{"compound": "zinc-blende gallium arsenide", "system": "silicon–tellurium complex (Si_As–Te_As), charge 0, Cs symmetry, local vibrational mode: the highest of 3", "method": "HSE06 at r2SCAN's lattice", "harmonic vibrational frequency (64-site supercell, single k-point) [cm^-1]": 413}
{"compound": "bare RuO2(110)", "system": "ordered monolayer of the sulfonic acid C4H10O3S (R-SO3H → RSO3* + H*, R = butyl, H* on a surface anion), 2.55 molecules per nm², 1 per cell", "method": "r2SCAN+rVV10 on rev-vdW-DF2 geometries", "remark": "not checked against measurements; r2SCAN+rVV10's magnetism here may be an artefact; without spin, though the layer may be magnetic", "average reaction energy per adsorbate (uncoated surface and gas as reference, negative = favourable) [eV]": -3.67}
{"compound": "wurtzite zinc oxide", "system": "copper–vacancy complex (Cu_Zn–V_O), charge 0, spin 1/2, about Cs symmetry, nucleus: O with 1 Cu at 1.91 Å and 3 Zn at 2.00 Å, 1.91 Å from the atom with the most spin", "method": "r2SCAN on HSE06 geometries", "remark": "this charge is never the stable one; in a test radical the isotropic part was over 25% off the all-electron value", "¹⁷O isotropic hyperfine coupling constant [MHz]": -52.8, "¹⁷O dipolar hyperfine coupling T (A∥ = a_iso + 2T) [MHz]": -25.5}
{"compound": "A-type lanthanum oxide", "system": "cobalt incorporated on the lanthanum sublattice, charge +3, spin 5/2, about Cs symmetry, nucleus: La with 7 O at 2.34 to 2.72 Å, 3.99 Å from the atom with the most spin, mean of 2 alike", "method": "r2SCAN on HSE06 geometries", "remark": "hardly checked against measurements for such a metal; a lower, rearranged state exists; the isotropic part lacks core polarization", "A_iso(¹³⁹La) [MHz]": 4.37, "b(¹³⁹La) (A∥ = a_iso + 2b) [MHz]": 1.19}
{"compound": "α-quartz SiO2(0001) with 9.7 F per nm², after replacing 0.7 O per nm² by 2 F each", "system": "reaction O(surface) + 2 HF(g) → 2 F(surface) + H2O(g), 1.44 nm² cell", "method": "r2SCAN+rVV10", "remark": "not checked against measurements", "mean ΔE_rxn from zero up to this coverage [eV]": -0.77}
{"compound": "amorphous In-Ga-Zn oxide (In:Ga:Zn = 2:3:1)", "system": "O atom (neighbours Ga at 1.83 Å (which has 4 O), Zn at 1.96 Å (4 O), In at 2.13 Å (6 O); 2.18 Å from the defect) at an O vacancy holding one H (charge +1; as H on metal; the missing O was bonded to 1 In, 2 Ga and 1 Zn; nearest metals Ga at 2.0 Å, Zn at 2.1 Å, In at 2.3 Å, Ga at 2.4 Å and Ga at 3.4 Å)", "method": "HSE06 on r2SCAN geometries", "remark": "such values missed their lab check; a learned potential made the glass; includes a lasting rearrangement of the glass", "electric quadrupole coupling constant C_Q of the O-17 nucleus [MHz]": 4.78, "EFG tensor asymmetry": 0.83}
{"compound": "bare m-HfO₂(001) surface", "system": "surface Hf atom (bonded to 5 O, and to Cl of the adsorbate; 1.2 Å below the adsorbate-free surface's top heavy atom; one of 2 alike) beside reacted AlCl3 (split into AlCl2 (on Hf and O) and Cl (on Hf)), surface coverage 0.95 nm⁻²", "method": "r2SCAN on r2SCAN+rVV10 geometries", "remark": "the surface is metastable, as it has a lower form; other products may be lower", "Bader atomic charge q(Hf) in the electronic ground state [e]": 2.55, "final-state Bader charge of Hf, including the core-hole charge [e]": 2.69, "max–min spread in initial-state Hf 4f7/2 chemical shifts among like atoms [eV]": 0.20}
{"compound": "rhombohedral lanthanum aluminate", "space_group": "R-3c", "system": "iron incorporated on the aluminum sublattice, total magnetization (μB): 5 for q = 0, 4 for q = -1", "method": "DFT-HSE06", "remark": "such energies were too low in their lab check", "vertical optical emission energy, conduction band to defect, charge 0 before capture [eV]": 0.78, "vertical photoionization energy for electron emission from charge state -1 [eV]": 2.80, "Eem^vert (h⁺ capture, initial q = -1) [eV]": 2.66, "vertical hole photoionization energy of the defect in charge state 0 [eV]": 4.68}
{"compound": "Ru(chd)(CO)3 adsorbed on Ru(10-15) precovered with 5.9 CO per nm²", "system": "1.69 nm² cell, chd: 1,3-cyclohexadiene", "method": "optB88-vdW//rev-vdW-DF2", "remark": "the same calculation in rev-vdW-DF2 missed its lab check on clean surfaces", "E_ads (negative if bound) [eV]": -3.78}
{"compound": "dissociation of adsorbed POF₃ into adsorbed PF₃ and O on Rh(100)", "method": "rev-vdW-DF2", "remark": "not checked against measurements", "reaction energy at infinite separation of the adsorbed species [eV]": -0.44}
{"compound": "4H-silicon carbide", "space_group": "P6₃mc", "system": "nitrogen–nitrogen complex (N_C–Nᵢ), 4H polytype, charge +1, Cs symmetry, atom: the defect's N nearest to Si, with 4 Si as neighbours", "method": "DFT-r2SCAN", "highest local vibrational mode (LVM) frequency with only this atom allowed to move [cm^-1]": 724, "Einstein wavenumber along the intermediate principal axis (all other atoms fixed) [cm^-1]": 613, "Einstein wavenumber along the softest principal axis (all other atoms fixed) [cm^-1]": 571}
{"compound": "ZrC (zirconium carbide)", "space_group": "Fm-3m", "system": "niobium interstitial", "method": "DFT-r2SCAN", "net Bader charge of niobium [e]": 1.22, "Nb site moment, m(Nb) [μB]": 0, "relaxation volume ΔV_rel [Å3]": 27.4, "shortest Nb-C interatomic distance [Å]": 2.03, "shortest Nb-Zr interatomic distance [Å]": 2.49}
{"compound": "rutile SnO2", "space_group": "P42/mnm", "system": "Mn on Sn's site, charge 0, spin 3/2, about D2h symmetry, nucleus: Sn with 6 O at 2.05 to 2.08 Å, 3.15 Å from the atom with the most spin, mean of 2 alike", "method": "DFT-HSE06", "remark": "the isotropic part lacks core polarization", "isotropic component of the tin-119 hyperfine tensor [MHz]": -97.6, "A_dip(¹¹⁹Sn) (A∥ = A_iso + 2A_dip) [MHz]": -3.18}
{"compound": "splitting of the Si–N linkage of Si(OSiH₃)₂(NH₂)-NHSiH₃ (a molecular model of silicon oxynitride) by the H₂PO₄⁻ anion in aqueous media", "system": "with 3 extra explicit water molecules and 1 M etchant, via an associative route", "method": "PBE0-D3(BJ)/SMD//B3LYP-D4", "remark": "this method missed its lab check", "Gibbs free energy of association of the separated reactants into the reactant complex at 25 °C [kJ/mol]": 10.4, "Gibbs free energy of the first intermediate (adduct) relative to the separated reactants at 25 °C [kJ/mol]": -17.3, "ΔG of TS2 vs. separated reactants (H transfer, 25 °C) [kJ/mol]": 11.5, "second-intermediate free energy referenced to the free reactants (adduct, 25 °C) [kJ/mol]": 5.9, "G(TS3, Si-N breaking) − ΣG(isolated reactants) at 25 °C [kJ/mol]": 26.4, "free energy of the product complex with respect to the isolated reactants at 25 °C [kJ/mol]": -52.0}
{"compound": "m-phase ZrO₂ (P21/c), Mg dopant at 3.12% of cation sites, O vacancies at 1.56% (charge-compensating) and 1.56% (uncompensated) of O sites", "system": "fully relaxed, single Zr₃₁MgO₆₂ SQS", "method": "DFT-r2SCAN", "remark": "not checked against measurements", "shortest pseudocubic lattice parameter [Å]": 5.157, "intermediate pseudocubic lattice parameter [Å]": 5.211, "max(apc, bpc, cpc) [Å]": 5.327}
{"compound": "α-germanium", "system": "arsenic–vacancy pair (E center) (As_Ge–V_Ge), at the measured lattice, charge -2, spin 1/2, about Cs symmetry, nucleus: Ge with 3 Ge at 2.48 to 2.53 Å, with the most spin, mean of 2 alike", "method": "DFT-HSE06", "remark": "probably depends on the cell's size; sensitive to the k-mesh", "spin density integrated over the atom's Voronoi cell [electrons]": 0.166, "PAW-sphere s spin population of the atom [electrons]": 0.048, "p contribution to the site's PAW-sphere spin magnetisation [electrons]": 0.062}
{"compound": "wurtzite AlN", "space_group": "P63mc", "system": "Ca on Al's site next to Zn on Al's site, charge 0, spin 1, about C1 symmetry, nucleus: N with 3 Al at 1.90 to 1.94 Å and 1 Ca at 2.23 Å, with the most spin", "method": "PBEsol on HSE06 geometries", "a_iso(¹⁴N) [MHz]": 6.75, "¹⁴N anisotropic hyperfine constant b (A∥ = a + 2b) [MHz]": 11.7, "quadrupolar coupling constant CQ for nitrogen-14 [MHz]": 2.95, "spin density integrated over the atom's Voronoi cell [electrons]": 0.504}
{"compound": "Ag diffusion along the coincidence interface of Ir(111) with Ti-terminated TiN(111)", "system": "matched at 16:13 surface cells, rotated by 13.9°, TiN strained by 0.8% and 0.8%", "method": "RPBE", "remark": "the same calculation in r2SCAN missed its lab check; an idealized interface", "relative stability of substitutional Ag (energy above the lowest-energy Ag state there) [eV]": 0.00}
{"compound": "Si vacancy near the SiO₂ interface with fully relaxed (001)-oriented Si₀.₅Ge₀.₅", "system": "4.9 Å into Si₀.₅Ge₀.₅ from interface 2, site bonded to 2 Ge + 2 Si, EF at the Si₀.₅Ge₀.₅ VBM, against Si", "method": "DFT-r2SCAN", "remark": "one site in one model; a nearby site is lower; a lower state of another sort isn't counted; not checked against measurements", "E_form(q = -1) [eV]": 3.04}
{"compound": "polar orthorhombic (Pca2_1) ZrO₂, La on 3.12% of cation sites, Sc on 3.12% of cation sites, compensating O vacancies on 1.56% of O sites", "system": "zero external stress, single Zr₃₀LaScO₆₃ SQS cell, lowest-lying free (unconstrained) switching path found, 32-f.u. cell", "method": "DFT (LDA)", "remark": "not checked against measurements", "activation barrier for ferroelectric switching [meV per formula unit]": 24.7}
{"compound": "PtSSe (S-Pt-Se from the bottom) on PtS₂ at an upper-layer sliding of 7/12 of the long cell diagonal from AbC CaB stacking", "system": "strain-matched to a common lattice, stacking letters run upward with anion sites capitalized, AbC AbC falls at 1/3", "method": "r2SCAN+rVV10", "remark": "not checked against measurements", "relative energy with respect to AbC AbC stacking [meV per unit cell]": 38.33, "spacing of the atomic planes bounding the van der Waals gap [Å]": 3.069, "change in electrostatic potential from the bottom vacuum to the top vacuum [mV]": 713.3}
{"compound": "the reaction Si3H8* → SiH3SiH2* + SiH3* on Si-terminated NiSi2(111) precovered with 15.6 Ni per nm²", "system": "1.15 nm² cell", "method": "harmonic transition-state theory on rev-vdW-DF2", "remark": "this method missed its lab check on clean surfaces' barriers; an adsorbate has partly split; it may split as it lands; the barrier may be far too high, as the path may not begin at the reactant's lowest pose; the saddle is mainly another motion than the bond's breaking", "log₁₀ of the forward rate constant kf (s⁻¹) at 200 °C": 5.5, "log₁₀ of the forward rate constant kf (s⁻¹) at 300 °C": 6.8, "log₁₀ of the forward rate constant kf (s⁻¹) at 400 °C": 7.7}
{"compound": "amorphous gallium-zinc oxide (5:1 Ga:Zn)", "system": "Ga atom (neighbours O at 1.84, 1.84 and 1.87 Å; nearest metal Ga at 2.69 Å; 3.18 Å from the defect) with the most spin in its sphere at an O vacancy holding one H (charge 0; as H on metal; the missing O was bonded to 3 Ga; nearest metals Ga at 1.5 Å, Ga at 2.9 Å, Ga at 3.1 Å, Ga at 3.2 Å and Ga at 3.3 Å)", "method": "LAK on r2SCAN geometries", "remark": "a learned potential made the glass; this form is never the stable one in HSE06", "integrated s spin density within the atom's PAW sphere [electrons]": 0.085, "p spin population ρp inside the atom's PAW sphere [electrons]": 0.102, "d contribution to the atomic spin moment inside the PAW sphere [electrons]": 0.018}
{"compound": "post-reaction complex of the silylation ZrF₄ + SiHCl₃ → Zr(SiCl₃)F₃ + HF in the gas phase", "system": "singlet state", "method": "ωB97X-D3(BJ)", "H–F distance (bond formed in the reaction) [Å]": 0.98, "Mayer bond order for the hydrogen–fluorine bond established in the course of the reaction": 0.79}